- TaRuP (Pnma, No. 62), r2SCAN structure, axes b < a < c: PBEsol + Boltzmann transport with a constant mean free path (remark: the same calculation in r2SCAN missed its lab check; a component's sign depends on the scattering that is assumed; so anisotropic that a polycrystal's value can lie far from the mean) low-field ordinary Hall constant at 295 K for a field applied along the a direction (positive if hole-like) 11.3 ×10⁻¹⁰ m³/C, initial slope dρ_H/dB of the ordinary Hall resistivity for B ∥ b at 295 K (negative if electron-like) -4.40 ×10⁻¹⁰ m³/C, low-field ordinary Hall coefficient RH at 295 K for B ∥ c -7.90 ×10⁻¹⁰ m³/C, directionally averaged low-field Hall coefficient R0 at T = 295 K -0.341 ×10⁻¹⁰ m³/C
- α-Al2O3 (R-3c), C on O's site next to N on O's site, charge +1, spin 1, about C1 symmetry, nucleus: Al with 5 O at 1.84 to 2.00 Å and 1 C at 2.14 Å, 2.14 Å from the atom with the most spin: r2SCAN on HSE06 geometries (remark: the ground state is unsure; the isotropic part lacks core polarization) ²⁷Al isotropic hyperfine coupling constant 55.7 MHz, b(²⁷Al) = (A∥ − A_iso)/2 6.22 MHz
- the reaction Co(CO)2* → Co(CO)* + CO* on Si-terminated CoSi2(111): r2SCAN+rVV10//rev-vdW-DF2 (remark: this method puts whole depositions too far uphill) reaction energy at infinite separation of the adsorbed species -0.49 eV
- InP(100)-(2×2), ending in P dimers with one H each, band of the bend of PH bonded to two In and P (the higher in wavenumber of 2 such; 4 modes per cell), 1.4 nm² cell: r2SCAN+rVV10 (remark: not checked against measurements) IR band intensity per simulation cell (electric field along the surface normal) 0.5 km/mol
- ZrO2 (polar orthorhombic, Pca2_1) co-doped with Ga on 6.25% and Sc on 6.25% of cation sites, with charge-compensating vacancies on 3.12% of the O sublattice, stress-free, one quasi-random Zr28Ga2Sc2O62 cell: r2SCAN+rVV10 (remark: the polar phase is strongly distorted) cell volume per cation 33.80 Å3, average polar distortion amplitude per anion, measured from the fluorite positions 0.229 angstrom
- amorphous TiO2 with 4.1 OH per nm², reaction O-H* + MoCp2H2 → O-MoH(C5H5)2* + H2 (MoCp2H2 = bis(cyclopentadienyl)dihydridomolybdenum), 1.46 nm² cell: rev-vdW-DF2//r2SCAN+rVV10 (remark: not checked against measurements; one patch of a glass that a learned potential made) ΔE, separated reactants → adsorbed products -0.43 eV, overall energy change of reaction from isolated reactants to isolated products -0.37 eV, energy of desorption of the volatile product 0.06 eV
- chain-C6 adsorbed on Ir(211), chain-C6: a chain of bare carbon atoms: RPBE//rev-vdW-DF2 (remark: the same calculation in rev-vdW-DF2 missed its lab check) formation energy referenced to gas-phase CH4 and H2 11.40 eV
- diamond-cubic Ge, interstitial H, charge +1, no free-carrier scattering, 1e20 defects/cm³: r2SCAN + T-matrix and Boltzmann transport (remark: this method missed its lab check on dopants that give free carriers; rough, as an atom is too loosely held to be harmonic) ⟨τph-def⁻¹⟩ at 0.5 THz (IFC perturbation only) 0.0035 ns⁻¹, ⟨τph-def⁻¹⟩ at 1 THz (IFC perturbation only) 0.059 ns⁻¹, ⟨τph-def⁻¹⟩ at 1.5 THz (IFC perturbation only) 0.72 ns⁻¹, ⟨τph-def⁻¹⟩ at 2 THz (IFC perturbation only) 33 ns⁻¹, ⟨τph-def⁻¹⟩ at 3 THz (IFC perturbation only) 13 ns⁻¹, ⟨τph-def⁻¹⟩ at 4 THz (IFC perturbation only) 3.9 ns⁻¹
- the gas-phase dissociative ionization e⁻ + WCpH2 → WCpH⁺ + H + 2 e⁻: r2SCAN-D4//ωB97X-D3(BJ) (remark: not checked against measurements; a ground state's spin is unsure) reaction threshold energy from thermochemistry at 0 K 9.27 eV
- gaseous ZnMe(NHtBu), name: (tert-butylamido)(methyl)zinc: r2SCAN-D4//ωB97X-D3(BJ) (remark: not checked against measurements) vertical IP 7.64 eV, adiabatic ionization energy (AIE) 7.45 eV
- amorphous SiO2 with 4.1 OH per nm², reaction O-H* + Ru(EtCp)2 → O-Ru(EtCp)* + EtCpH (Ru(EtCp)2 = bis(ethylcyclopentadienyl)ruthenium) at a full inhibitor layer of methanesulfonic acid (bound by MeSO3H + OH* → CH3SO3* + H2O; 3.4 per nm²), less one molecule per cell,, 1.45 nm² cell: ωB97M-V//r2SCAN+rVV10 (remark: not checked against measurements; one patch of a glass that a learned potential made; the slab has a lower form) ΔE, separated reactants → adsorbed products 1.21 eV, overall energy change of reaction from isolated reactants to isolated products 1.67 eV
- Si(100)-(2×1), with one OH and one H on each dimer, and every OH on the same side of the row, C atom (in a molecule with no bond to the surface; bonded to 3 H and C) of intact adsorbed EtOH, coverage 0.85 per nm²: r2SCAN ΔSCF on r2SCAN+rVV10 geometries (remark: not checked against measurements) core-level C 1s binding-energy shift (relative to C bonded to 3 H and C in gaseous EtOH) -1.23 eV, initial-state part of the C 1s shift (relative to C bonded to 3 H and C in gaseous EtOH) 0.10 eV, final-state (screening) part of the C 1s shift (relative to C bonded to 3 H and C in gaseous EtOH) -1.33 eV